Formula, Symmetry, System, Theory, Remark, Result
alpha-GeTe, "R3m, rhombohedral", Ru in an interstitial position, HSE06 hybrid DFT, a lower state may be missing; a further charge may be stable; a charge may not be stable; this method missed its lab check, highest stable charge q 1 e
cubic SrTiO3, -, B atom occupying a Sr lattice site, DD-RSH-CAM, this method missed its lab check, highest stable charge q 1 e; lowest charge state that is stable 0.00 e
monoclinic ZrO2, -, Sb atom occupying a Zr lattice site, r2SCAN with HSE06 band edges, this method missed its lab check, highest stable charge q 1 e; lowest charge state that is stable -1 e
B-Ta2O5, -, Er atom occupying a Ta lattice site, DD-RSH-CAM, a further charge may be stable, highest stable charge q 0.00 e; lowest charge state that is stable -2 e
alpha-GeSe, Pnma, As on Ge's site, r2SCAN+rVV10 with HSE06 band edges, this method missed its lab check, highest stable charge q 1 e; lowest charge state that is stable -1 e
ordered inverse spinel Zn2SnO4, "P4_122, tetragonal", Al in an interstitial position, r2SCAN with HSE06 band edges, a lower state may be missing; the guest may have taken a host atom's site; a further charge may be stable, highest stable charge q 3 e
ZnInGaO4, "R3m, rhombohedral", Cd atom occupying a Ga lattice site, r2SCAN with HSE06 band edges, a further charge may be stable; this method missed its lab check, highest stable charge q 0.00 e; lowest charge state that is stable -1 e
argutite (GeO2), -, N in an interstitial position, DD-RSH-CAM, a lower state may be missing; this method missed its lab check, highest stable charge q 1 e; lowest charge state that is stable -1 e
wurtzite AlN, -, Si in an interstitial position, DD-RSH-CAM, a lower state may be missing; the guest may have taken a host atom's site; this method missed its lab check, highest stable charge q 4 e
FeSi-type RuSi, -, F in an interstitial position, DD-RSH-CAM, a lower state may be missing; a further charge may be stable; this method missed its lab check, highest stable charge q 1 e; lowest charge state that is stable 0.00 e
HfSiO4, "I4_1/amd, tetragonal", B atom occupying an O lattice site, HSE06 hybrid DFT, a further charge may be stable, highest stable charge q 5 e; lowest charge state that is stable -3 e
yttrium aluminum garnet (Y3Al5O12), -, As atom occupying an O lattice site, DD-RSH-CAM, a further charge may be stable; this method missed its lab check, highest stable charge q 5 e; lowest charge state that is stable -1 e
alpha-Al2O3, R-3c, Er on Al's site, r2SCAN with HSE06 band edges, -, highest stable charge q 1 e; lowest charge state that is stable 0.00 e
wurtzite GaN, "P6_3mc, hexagonal", Se atom occupying a N lattice site, HSE06 hybrid DFT, a further charge may be stable; this method missed its lab check, highest stable charge q 1 e; lowest charge state that is stable 0.00 e
alpha-Si3N4, -, "Pt atom occupying a Si lattice site, Wyckoff 6c, CN = 4 (N), d_avg = 1.74 Å", DD-RSH-CAM, -, highest stable charge q 2 e; lowest charge state that is stable -4 e
Sn on In's site beside a vacancy of Se in free-standing monolayer InSe, -, -, HSE06 hybrid DFT, -, "highest accessible stable charge state q 1 e; stable charge state, min. -1 e"